{"formula": "bare Ru(0001)", "case": "reaction Hf(NMe2)4 → C8H23HfN4* + H* (by C-H scission; Hf(NMe2)4 = tetrakis(dimethylamido)hafnium) at a full inhibitor layer of (diethylamino)trimethylsilane (bound by SiMe3(NEt2) → SiC7H18N* + ½ H2; 1.9 per nm²), less one molecule per cell,, 1.57 nm² cell, gas at 10 Pa", "xc": "transition-state theory on rev-vdW-DF2//r2SCAN+rVV10", "remark": "not checked against measurements; an unconfirmed saddle; with estimated vibrations", "Arrhenius activation energy of the reaction from the adsorbed state (250 °C) [eV]": 0.36, "log10 of the rate constant of the reaction from the adsorbed state in s⁻¹ (250 °C)": 9.6, "log10 of the reverse rate constant in s⁻¹ (250 °C)": 4.8, "log10 of the reaction probability per collision (250 °C)": 0.0}
{"formula": "a-HfO2 (6.7 OH/nm²)", "case": "reaction O-H* + ZrCl4 → O-ZrCl3* + HCl at a full inhibitor layer of aniline (bound by aniline + OH* → C6H6N* + H2O; 4.2 per nm²), 10 Pa gas pressure, 1.19 nm² cell", "xc": "transition-state theory on HSE06-D3(BJ)//r2SCAN+rVV10", "remark": "not checked against measurements; one patch of a glass that a learned potential made; with estimated vibrations", "Arrhenius activation energy of the reaction from the adsorbed state (250 °C) [eV]": 1.22, "log10 of the rate constant of the reaction from the adsorbed state in s⁻¹ (250 °C)": 1.4, "log10 of the reverse rate constant in s⁻¹ (250 °C)": 0.6, "log10 of the reaction probability per collision (250 °C)": -10.4}